{"compound": "PrMo2Si2C", "space_group": "P4/mmm, No. 123", "method": "r²SCAN", "formation enthalpy [eV atom⁻¹]": -0.48}
{"compound": "C10H8O2", "space_group": "P-1, No. 2", "method": "r2SCAN+rVV10", "formation enthalpy [eV atom⁻¹]": -0.07}
{"compound": "Sr2Au5Ga3", "space_group": "Ibam", "method": "r²SCAN", "formation enthalpy [eV atom⁻¹]": -0.62}
{"compound": "Sr2Ag3Zn5", "space_group": "P-4m2, No. 115", "method": "r²SCAN", "formation enthalpy [eV atom⁻¹]": -0.20}
{"compound": "HfNbSn4", "space_group": "I4/mcm, No. 140", "method": "r²SCAN", "formation enthalpy [eV atom⁻¹]": -0.14}
{"compound": "La3Ir2Sn4", "space_group": "C2/m", "method": "r²SCAN", "formation enthalpy [eV atom⁻¹]": -0.79}
{"compound": "RhSnAs", "space_group": "P21/c", "method": "r²SCAN", "formation enthalpy [eV atom⁻¹]": -0.41}
{"compound": "LiBaCu2P2", "space_group": "P-3m1, No. 164", "method": "r²SCAN", "formation enthalpy [eV atom⁻¹]": -0.70}
{"compound": "AgCoTe2", "space_group": "R-3m, No. 166", "method": "r2SCAN+rVV10", "formation enthalpy [eV atom⁻¹]": -0.01}
{"compound": "Sc3CoAg", "space_group": "Fmmm, No. 69", "method": "r²SCAN", "formation enthalpy [eV atom⁻¹]": -0.18}
{"compound": "Hg3RuO2F6", "space_group": "P-3m1, No. 164", "method": "r2SCAN+rVV10", "formation enthalpy [eV atom⁻¹]": -1.45}
{"compound": "UIr2Si2", "space_group": "P4/nmm, No. 129", "method": "r²SCAN", "formation enthalpy [eV atom⁻¹]": -0.96}
{"compound": "PdAu2Te6", "space_group": "P-31m", "method": "r2SCAN+rVV10", "formation enthalpy [eV atom⁻¹]": -0.16}
{"compound": "C12H16FNO5", "space_group": "P2_1, No. 4", "method": "r2SCAN+rVV10", "formation enthalpy [eV atom⁻¹]": -0.41}
{"compound": "Sr2SbO2Se2", "space_group": "C2/m", "method": "r²SCAN", "formation enthalpy [eV atom⁻¹]": -1.92}
{"compound": "lanthanum sulfate", "space_group": "C2/c, No. 15", "method": "r²SCAN", "formation enthalpy [eV atom⁻¹]": -2.34, "experimental value": "formation enthalpy = -3941.3 kJ/mol (298 K)"}